- NiS (Fm-3m): PBEsol density of states within about 0.4 eV of the Fermi level 0.745 states/eV per atom, largest spin moment on one atom 0.000 μB; vs lab value: NiS (hexagonal, P63/mmc): ordered moment = 1.7 μB (for Ni, neutron diffraction)
- hexagonal Mo₃ReS₈ (P-6m2, No. 187), +3% biaxial strain parallel to (0001), zero out-of-plane strain: PBE+D3(BJ) (remark: doubtful) density of states within about 0.4 eV of the Fermi level 0.256 states/eV per atom, spin polarisation near the Fermi level 18.37 %, largest spin moment on one atom 0.342 μB
- ReAl6 (Cmcm), +2.4% uniaxial strain along [100], other dimensions held: TPSS density of states within about 0.4 eV of the Fermi level 0.244 states/eV per atom
- W2MoReS8 (P-6m2), +3% shear strain between [1-100] and [0001]: GFN1-xTB (tight binding) (remark: doubtful: it relaxed to a cell whose proportions differ from the given one's by over 8%) density of states within about 0.4 eV of the Fermi level 0.207 states/eV per atom, energy relative to the unstrained cell 0.401 meV/atom, shear stress 0.237 GPa
- HfZrTa<sub>3</sub>NbC<sub>6</sub> (Cm), uniaxial [001] strain of +1.5%: PBEsol density of states within about 0.4 eV of the Fermi level 0.302 states/eV per atom, energy relative to the unstrained cell 3.697 meV/atom, uniaxial stress, positive in tension 7.130 GPa
- Sn<sub>2</sub>Si<sub>4</sub>C<sub>3</sub>Ge<sub>3</sub> (P3m1), uniaxial [1-100] strain of -0.8%: rev-vdW-DF2 density of states within about 0.4 eV of the Fermi level 0.176 states/eV per atom, energy relative to the unstrained cell 0.568 meV/atom, uniaxial stress, positive in tension -1.249 GPa
- Zr<sub>8</sub>Mo<sub>4</sub>CN<sub>3</sub> (P-3m1): r2SCAN+SOC density of states within about 0.4 eV of the Fermi level 0.893 states/eV per atom
- TiV<sub>2</sub>NbO<sub>8</sub> (Pm), biaxially strained by +2% in the (010) plane: PBEsol density of states within about 0.4 eV of the Fermi level 0.387 states/eV per atom, spin polarisation near the Fermi level 80.16 %, largest spin moment on one atom 1.312 μB, energy relative to the unstrained cell 8.385 meV/atom, mean in-plane stress, positive in tension 4.137 GPa
- gamma-Au5Zn8 (I-43m): RPBE (remark: doubtful) density of states within about 0.4 eV of the Fermi level 0.197 states/eV per atom
- Ti2CN (P3m1), +2.4% uniaxial strain along [0001]: PBE density of states within about 0.4 eV of the Fermi level 0.322 states/eV per atom, energy relative to the unstrained cell 7.456 meV/atom, uniaxial stress, positive in tension 10.52 GPa
- Zr<sub>4</sub>AlN<sub>3</sub> (P6<sub>3</sub>/mmc), pressure: 10 GPa: PBEsol density of states within about 0.4 eV of the Fermi level 0.239 states/eV per atom
- LaMn2Li3 (P6/mmm), +2.4% uniaxial strain along [1-100], other dimensions held: PBEsol density of states within about 0.4 eV of the Fermi level 0.819 states/eV per atom, largest spin moment on one atom 3.393 μB, energy relative to the unstrained cell 1.852 meV/atom, uniaxial stress, positive in tension 1.310 GPa